DFT results

We ran PET-OMat-S (machine-learned potential) on In$_{3}$Bi$_{2}$ (space group No. 12) and found that its atomic volume is 33.9 Å^3/atom.

We ran HSE on NiAu$_{4}$Cu$_{2}$ (space group No. 139) and found that its theoretical band-gap energy is 0.00 eV.

When ZrNiCdAl (space group No. 187) is calculated with HSEsol, the theoretical band-gap energy is 0.00 eV.

We ran rMS-RPBEl on VNb$_{2}$CN$_{2}$ (space group No. 38) and found that its density of states within about 0.2 eV of the Fermi energy is 0.502 states/eV per atom.

When TaVMoIr (space group F-43m) is calculated with HSE, the softest optical mode frequency at q = 0 (negative if unstable) is 119.5 cm^-1.

When LiZnAs (space group P4/nmm) is calculated with r²SCAN, the atomic volume is 17.4 Å^3/atom.

When TiMnCoGe (space group No. 216) is calculated with GAM, the compression modulus is 206 GPa.

We ran GGA-PBEsol on RbPtO6I (space group P312) (+1.6% biaxial strain in the (11-20) plane, other dimensions held) and found that its softest optical mode frequency at q = 0 (negative if unstable) is 59.39 cm^-1, its ε$_{∞}$ (isotropic average) is 4.175 and its directionally averaged long-wavelength refractive index is 2.043.

We ran r²SCAN on KTlH$_{2}$I$_{4}$ (space group No. 97) and found that its density is 4.555 g/cm^3, its average distance from each atom to its closest neighbor is 2.351 Å, its unit cell dimension a is 8.057 Å, its c is 8.458 Å and its I-site bond distance averaged over the first neighbor shell is 1.911 Å.

When LaIrPt (space group Imma) is calculated with LDA, the formation energy from the elements is -0.86 eV/atom.

We ran MACE-MPA-0 (machine-learned potential) on Sr$_{2}$CdSn$_{3}$ (space group No. 8) and found that its atomic volume is 30.9 Å^3/atom.

We ran r²SCAN on AlInS$_{2}$Se (space group No. 9) and found that its ε$_{∞}$ (isotropic average) is 4.628 and its directionally averaged long-wavelength refractive index is 2.151.